r2SCAN shifted to the HSE06 gap run on KAg3Cd(CN)6 [P312] finished: index of refraction at 589 nm for light polarized perpendicular to the c-axis = 1.77, refractive index n in the crystallographic c direction at λ = 589 nm = 1.88
DFT-r2SCAN run on Sr2LaPtO6 [Fm-3m] finished: real part of the dielectric function at 633 nm = 3.4, optical dielectric constant (imaginary part, 633 nm) = 1.3
DFT-r2SCAN run on Zr2Zn3Al [Fmmm] finished: L* value = 74, CIELAB a* = 0.00, CIELAB b* (+ yellow, − blue) = 7, chroma (C*_ab) = 7
DFT-r2SCAN run on La3ON2 [P-3m1] finished: NN La–N separation = 2.54 Å, NN La–O separation = 2.65 Å
DFT-r2SCAN run on cubic double perovskite BaBiO3 finished: ⟨q_Bader⟩(Ba) = 1.62 e, ⟨q_Bader⟩(Bi) = 2.28 e, ⟨q_Bader⟩(O) = -1.30 e
r2SCAN+U run on YCu3Pd4O12 [Im-3] finished: electric field gradient asymmetry η at the oxygen nucleus = 0.91, magnitude of the O quadrupole coupling constant = 7.79 MHz, highest-frequency O NQR line = 2.09 MHz
r2SCAN+rVV10 run on PbSe3 [P21/m] finished: hole effective mass at 6° from the normal to the bc plane = 0.12 m0, hole effective mass at 6° from the c axis = 0.61 m0, b-axis hole effective mass = 0.62 m0
DFT-r2SCAN run on Sr2NdCu2GaO7 [Ima2] finished: elastic constant C44 = 65.0 GPa, elastic constant C55 = 52.0 GPa, elastic constant C66 = 57.1 GPa
r2SCAN+rVV10 run on ordered BaSe0.5S0.5 [R3m] finished: electron effective mass for density of states calculations = 1.3 m0, conduction-band effective DOS at room temperature = 3.7e+19 per cm³, splitting between the lowest and second-lowest conduction bands = 1.84 eV, hole mass = 0.75 m0, m*_DOS,h = 0.90 m0, N_v at room temperature = 2.2e+19 per cm³
r2SCAN+U run on MnCr2TeO8 [Cmmm] finished: K/μ = 1.84, longitudinal sound velocity = 8.25 km s⁻¹, shear wave velocity = 4.63 km s⁻¹, average sound speed v_avg = 5.15 km s⁻¹, Debye temperature = 708 K, minimal lattice thermal conductivity (k_min) = 2.1 W/(m·K)
DFT-r2SCAN run on Ba2AuZn [Amm2] finished: absorptive part of the interband relative permittivity at 3 eV = 4.8, absorptive part of the interband relative permittivity at 5 eV = 5.7
DFT-r2SCAN run on MgMnPt6 [P4/mmm] finished: magnetization M = 0.54 μ_B/atom
r2SCAN+rVV10 run on BiB4O6(OH)3 [P-1] finished: V_zz at the Bi nucleus = -45.2 ×10²¹ V/m², electric field gradient asymmetry η at the bismuth nucleus = 0.32, magnitude of the Bi quadrupole coupling constant = 461 MHz, highest-frequency Bi NQR line = 76.2 MHz
DFT-r2SCAN run on VZn5 [Cmmm] finished: occupation n_3d per V atom = 4.4, centre of gravity of the occupied V 3d states with respect to the Fermi energy = -1.72 eV, occupation n_3d per Zn atom = 10, centre of gravity of the occupied Zn 3d states with respect to the Fermi energy = -7.91 eV
DFT-r2SCAN run on FrAsTeO6 [P312] finished: NN As–O separation = 1.85 Å, NN Te–O separation = 1.94 Å, NN Fr–O separation = 3.13 Å
DFT-r2SCAN run on Sc3MgS [Pm-3m] finished: V_zz at the Sc nucleus = -4.67 ×10²¹ V/m², electric field gradient asymmetry η at the scandium nucleus = 0.00, magnitude of the Sc quadrupole coupling constant = 24.8 MHz, highest-frequency Sc NQR line = 5.32 MHz, V_zz at the Mg nucleus = 0.00 ×10²¹ V/m², V_zz at the S nucleus = 0.00 ×10²¹ V/m²
DFT-r2SCAN run on LaHfSbO6 [P-31c] finished: E_form = -2.95 eV per atom
DFT-r2SCAN run on CoAl3 [C2/m] finished: E_form = -0.36 eV per atom; vs lab value: CoAl3 (phase not stated): formation enthalpy -36.4 kcal/mol (298 K)
DFT-r2SCAN run on Sc4PdPt3 [P4/mmm] finished: incompressibility = 144 GPa
GW (G₀W₀@r2SCAN) run on HgGeS [P3m1] finished: computed minimum direct band gap = 2.16 eV, quasiparticle residue at the top of the valence band = 0.76, quasi-particle pole strength at the conduction band bottom = 0.79, computed band gap in the presence of spin-orbit coupling = 1.27 eV, computed lowest direct energy gap with spin–orbit effects = 2.09 eV
r2SCAN+U run on Mn3TiO8 [P6_3mc] finished: m_e* (∥ ab) = 2.5 m0, electron effective mass along [001] = 2.1 m0
r2SCAN+U shifted to the HSE06 gap run on Ag2GaCrF8 [Cmmm] finished: index of refraction along a at a wavelength of 589 nm = 1.64, n (E ∥ b, λ = 589 nm) = 1.55, refractive index n in the crystallographic c direction at λ = 589 nm = 1.61
DFT-r2SCAN run on D022 VPt3 [I4/mmm] finished: magnitude of the V spin magnetic moment with spin-orbit coupling = 1.36 μ_B
r2SCAN+U+rVV10 run on FeF4 [P21/c] finished: K/μ = 1.50, longitudinal sound velocity = 3.91 km s⁻¹, shear wave velocity = 2.32 km s⁻¹, average sound speed v_avg = 2.57 km s⁻¹, Debye temperature = 336 K, minimal lattice thermal conductivity (k_min) = 0.92 W/(m·K)